{"compound": "otherwise H-terminated Si(110)", "system": "reaction GeH3CH3(g) → GeH2CH3* + H* (dissociative adsorption) at two bonded surface atoms (bare Si and bare Si), surface supercell of 1.25 nm²", "method": "HSE06-D3(BJ)//r2SCAN+rVV10 with a ωB97M-V cluster correction", "remark": "not checked against measurements", "adsorption energy before reaction (negative if bound) [eV]": -0.60, "reaction energy (from the separated reactants to the product) [eV]": -2.49}
{"compound": "α-cristobalite SiO2(101) with 4.9 single silanols per nm²", "system": "reaction O-H* + MgCp2 → O-Mg(C5H5)* + CpH (first ligand exchange), 1.63 nm² cell", "method": "r2SCAN+rVV10", "remark": "not checked against measurements", "adsorption energy before reaction (negative if bound) [eV]": -0.84, "reaction energy (from the separated reactants to the separated products) [eV]": -0.32, "reaction energy (from the separated reactants to the separated products, at the best site found) [eV]": -0.81, "reaction energy (from the separated reactants to the adsorbed products, before desorption) [eV]": -1.03, "desorption energy of the gaseous product [eV]": 0.71}